PBEsol gives the band of the symmetric C-H stretch of CH3 bonded to N (2 modes per cell) at the reacting site before the step O-H* + (O)2Hf(NEtMe)2* → (O)3Hf(NEtMe)* + HNEtMe (earlier: Hf(NEtMe)4 binds at O-H and loses NEtMe as HNEtMe, then the grafted group loses NEtMe as HNEtMe to another O-H) on SiO₂ (amorphous, surface OH: 4.1 nm⁻²) (in-plane cell area of 1.5 nm²) (remark: one small patch, and a learned potential made the glass) a mean length of the bonds involved in the stretch of 1.110 Å. harmonic transition-state theory on rev-vdW-DF2 gives the reaction SiBrN(CH3)2* → N(CH3)2* + SiBr* on Si-terminated ZrSi2(021) (axes c < a < b) (remark: this method missed its lab check on barriers) a log10 k_fwd (s⁻¹) at 200 °C of 7.7, a log10 k_fwd (s⁻¹) at 300 °C of 8.5, a log10 k_fwd (s⁻¹) at 400 °C of 9.0 and a log10(k_rev/s⁻¹) at 300 °C, per site at unit coverages of 2.8. HSE06 on r2SCAN+rVV10 geometries predicts that tetragonal HfO₂:Si,Ti (P42/nmc, 3.12% Si and 3.12% Ti relative to all cations) (zero stress, one Hf₃₀SiTiO₆₄ special quasirandom structure (SQS)) (remark: not checked against measurements; the tetragonal cell is distorted, and is tetragonal only on average) has a highest occupied electronic level measured from that of the polar Pca2_1 structure, with energies lined up at the anions of -0.10 eV and a ΔE_CBM vs polar Pca21 phase (anion alignment) of 0.34 eV. ωB97M-V//ωB97X-D3(BJ) gives gaseous Y(NH2)(NEtMe)2 (name: amidobis(ethylmethylamido)yttrium) a contribution of nitrogen 2p atomic orbitals to the molecular orbital that loses an electron on vertical ionization of 73 %, a contribution of hydrogen 1s atomic orbitals to the molecular orbital that loses an electron on vertical ionization of 18 %, a contribution of yttrium 4d atomic orbitals to the molecular orbital that loses an electron on vertical ionization of 4 % and a root-mean-square radius of the orbital emptied on vertical ionisation of 1.7 Å. r2SCAN on HSE06 geometries gives an yttrium atom occupying a hafnium lattice site (Y_Hf) in HfZrO₄ (hafnium zirconium oxide) in #7 (polar orthorhombic phase, Hf and Zr in alternate (001) planes, charge 0, spin 1/2, about C1 symmetry, nucleus: O with 2 Hf at 2.13 to 2.21 Å, 1 Zr at 2.29 Å and 1 O at 2.36 Å, with the most spin) (remark: a lower, rearranged state exists; the defect's images may have set the spin's place) a ¹⁷O CQ of -8.35 MHz and a spin-up minus spin-down electron count in the atom's Voronoi cell of 0.546 electrons. BEEF-vdW on rescaled rev-vdW-DF2 geometries gives near-surface P diffusion into the Si-terminated CoSi₂(111) slab (2.0 P atoms/nm², from the lowest-energy site within 2.58 Å below the surface to the lowest-energy site at a depth of 2.58–5.16 Å) (remark: not checked against measurements; the thin clean slab is slightly more stable with its upper planes slid; metastable, as a structure with a displaced host atom lies over 1 eV lower; a whole plane shifted sideways, so it may depend on the slab's size; a lower minimum on the outer side makes the barrier from there higher; the saddle leads to a state with a displaced host atom; not the effective barrier, as the route passes a lower minimum that would trap the atom) a saddle-point energy relative to the initial site, ZPE not included of 0.69 eV. harmonic transition-state theory on optB88-vdW//rev-vdW-DF2 gives the reaction CH* → C* + H* on Al-terminated γ-TiAl(110) precovered with 15.3 Al per nm² (in-plane cell area 1.37 nm²) (remark: the same calculation in rev-vdW-DF2 missed its lab check on clean surfaces' barriers) a log10 k_fwd (s⁻¹) at 200 °C of -1.9, a log10 k_fwd (s⁻¹) at 300 °C of 0.8, a log10 k_fwd (s⁻¹) at 400 °C of 2.7 and a log10(k_rev/s⁻¹) at 300 °C, per site at unit coverages of -2.6. ωB97M-V/SMD//B3LYP-D4 with no outer waters predicts that the aqueous [CrO₃(H₃PO₄)] complex (tetrahedral, singlet, ligand bound by 1 phosphoryl O, protonated at phosphoryl O ×3; ligand, in any protonation state: phosphate) has a Wiberg bond order from chromium to the ligand's phosphoryl O of 0.43, a smallest Wiberg bond order between Cr and an oxo ligand of 1.63 and a largest Cr=O Wiberg bond index of 1.64.